Computed values

We ran GAM on neutral hafnium on the rhodium site ($\mathrm{Hf_{Rh}}$) in Al$_3$HfNiRh$_2$Zr$_2$ (space group Cm, No. 8) (27-atom simulation cell, with respect to the elemental phases) (remark: doubtful: it includes the strain energy of another functional's geometry) and found that its formation energy E$_f$ is 3.40 eV.

When the neutral helium interstitial ($\mathrm{He_{i}}$) in Au$_{12}$Ba (space group C2/m, No. 12) (simulation box of 26 atoms) is calculated with DFT (PBEsol), the density of electronic states g(E) within roughly 0.4 eV on either side of the Fermi level is 0.247 states/eV per atom.

When arsenic substituting for germanium ($\mathrm{As_{Ge}}$) in GaGe$_3$Te$_4$Y$_8$ (space group R$\bar{3}$m, No. 166) (1 of 6 replaced) is calculated with MACE-MPA-0 (machine-learned potential), the substitutional energy is -1.50 eV.

When CdSe$_2$Te$_2$Zn$_3$(11$\bar{2}$0) surface (space group R3m, No. 160) (film thickness 6.3 Å) is calculated with HSE06 hybrid DFT, the surface energy per unit area is 0.30 J m-2.

We ran HSE06 hybrid DFT on IrSn$_4$(100) surface (space group P4/nbm, No. 125) (film thickness 12.7 Å) (remark: doubtful) and found that its density of electronic states g(E) within roughly 0.2 eV on either side of the Fermi level is 0.420 states/eV per atom.

When lead substituting for silicon ($\mathrm{Pb_{Si}}$) in GaPtSi (space group F$\bar{4}$3m, No. 216) (1 of 8 replaced) is calculated with DFT (PBEsol), the density of electronic states g(E) within roughly 0.4 eV on either side of the Fermi level is 0.308 states/eV per atom.

We ran HSE06 hybrid DFT on a neutral vacant germanium site ($\mathrm{Va_{Ge}}$) (next to 3 C) in ordered Ge$_{1.5}$Si$_{2.5}$C$_3$ (space group Cm, No. 8) (simulation box of 42 atoms) and found that its density of electronic states g(E) within roughly 0.4 eV on either side of the Fermi level is 0.153 states/eV per atom.

We ran PET-OMat-S (machine-learned potential) on Co12CuPd3 (space group P-6m2) and found that its bulk elastic modulus is 175 GPa.

We ran r2SCAN meta-GGA on CoIr(10$\bar{1}$0) surface (space group P$\bar{3}$m1, No. 164) (film thickness 9.2 Å) (remark: doubtful) and found that its work function φ is 5.13 eV.

When Zr2VTe6 (space group C2/m) is calculated with r²SCAN+D3(BJ), the unit-cell edge length a is 14.87 Å, the cell parameter along the b axis is 3.930 Å, the lattice constant c is 9.439 Å, the ρ is 6.327 g/cm^3, the avg. NN distance r$_{NN}$ is 2.814 Å and the β (conventional cell) is 108.1 deg.

We ran r²SCAN+rVV10 on tin substituting for germanium ($\mathrm{Sn_{Ge}}$) in As$_2$Ge$_2$Te$_5$ (space group P$\bar{3}$m1, No. 164) (1 of 8 replaced) and found that its calculated widest DOS gap near the Fermi level E$_F$ is 0.285 eV and its calculated electronic gap between occupied and empty levels is 0.285 eV.

We ran BEEF-vdW on a neutral vacant carbon site ($\mathrm{Va_{C}}$) in CPbZr$_2$ MAX phase (32-atom simulation cell, with respect to the elemental phases) (remark: doubtful: it includes the strain energy of another functional's geometry) and found that its formation energy E$_f$ is 3.07 eV.

We ran HISS on phosphorus substituting for nitrogen ($\mathrm{P_{N}}$) in CCrMo$_2$N$_2$ (space group P$\bar{6}$m2, No. 187) (1 of 8 replaced) and found that its total spin moment per cell is 8.859 μB and its maximum atom-resolved spin moment is 2.578 μB.

When Ag$_4$Rh$_3$ (space group I4/mmm, No. 139) is calculated with PBEsol+DMFT, the maximum dynamically screened moment of a d shell in the paramagnetic state is 0.314 μB, the highest instantaneous on-site magnetic moment of the d electrons is 1.292 μB and the ratio of the quasiparticle effective mass to the band mass is 1.339.

When a freestanding sheet of Cl$_2$Ni (space group P6$_3$mc, No. 186) (1 layer thick) is calculated with r²SCAN+rVV10 (remark: doubtful), the electron effective mass is 1.40 m0.

We ran DFT-LDA on GaIrSc(100) surface (space group Pnma, No. 62) (film thickness 12.6 Å) and found that its density of electronic states g(E) within roughly 0.2 eV on either side of the Fermi level is 0.640 states/eV per atom.